rhombohedral Sc2MnTiO6 in R3 by LDA => magnetic moment 0.50 μB/atom
Y2Co4Si3P in P4mm, +2% uniaxial strain along [110], other dimensions held by r²SCAN => magnetic moment 0.17 μB/atom
hexagonal MnNiGe in P63/mmc, moments aligned ↑↑↓↓ by WC => magnetic moment 0.00 μB/atom
GdNiO2 in P4/mmm by TASK => magnetic moment 1.99 μB/atom